MFM capacitor at V = 0 (film: Pca21 Hf₀.₅Zr₀.₅O₂ (001), both electrodes: Mo (110)), 8 cation planes thick, ordered alloy, bcc Mo strained to fit the film, abrupt single-domain model, polarization counted from cubic fluorite, with Zn in place of all the outermost cations and 1 O removed for each outermost cation at its top interface, polarized away from the top interface by PBEsol on r²SCAN+rVV10 geometries (remark: the same calculation in HSE06 missed its lab check) -> conduction-band offset from the electrode Fermi level (P away from the interface) 2.11 eV, EC − EF at the interface that the polarisation points towards 1.13 eV, hole barrier height for polarization directed away from the interface 1.95 eV, p-type Schottky barrier with polarisation pointing towards the interface 2.93 eV
amorphous In-Ga oxide (In:Ga = 2:1), O atom (bonded to 3 In and 1 Ga; 3.74 Å from the defect) at an O vacancy (charge +2; the missing O was bonded to 4 In; nearest metals In at 1.8 Å, In at 2.3 Å, In at 2.5 Å, In at 2.8 Å and Ga at 3.5 Å) by r2SCAN (remark: not checked against measurements; a learned potential made the glass; includes a lasting rearrangement of the glass; without the cell's charged background, about 0.2 eV higher per unit of positive charge; with the core hole its sign may differ) -> initial-state ΔBE(O 1s) vs. the O mean in the defect-free film 0.27 eV, initial-state O 1s core-level binding energy shift relative to the same atom in the defect-free structure 0.00 eV